Calculated properties

1. YScCu₂ (Fm3̄m, #225): DFT-PBE (remark: doubtful: it includes the strain energy of another functional's geometry) E_mix (ref. YCu and ScCu, both Pm3̄m) 21.87 meV atom⁻¹